Simulation summary

At the HISS+SOC level, Lu4S4TeSe (C2/m) shows a volume of 27.1 A^3/atom.